- CuNiF₇ in P1̄: r²SCAN volume 12.1 A^3/atom
- Zn2Sn2O5 in P-1, no spin: r2SCAN+U+rVV10 volume 13.2 A^3/atom
- Hf₃P₄ in C2/m: r2SCAN+rVV10 volume 17.7 A^3/atom
- MgGeO2(OH)2 in P21: HSE06+D3 volume 7.6 A^3/atom
- Zr₃O₂ in Pmn2₁: r²SCAN volume 14.5 A^3/atom
- Fe₅Ir₂Ga in P4/mmm: r²SCAN volume 13.1 A^3/atom
- Nb₂PdSn₂ in Imma: r²SCAN volume 19.6 A^3/atom
- LiV3Se4 in P-43m: r²SCAN volume 23.7 A^3/atom